First-principles data

At the GGA-PBEsol level, NiAg3 [P4/mmm] (-1.5% axial strain in the [110] direction) shows a lowest ω_opt(Γ) (< 0 if imaginary) of 89.73 cm-1.
At the PET-OMat-S (machine-learned potential) level, Al2GaAs3 [Imm2] shows a mean atomic volume of 24 Å^3/atom.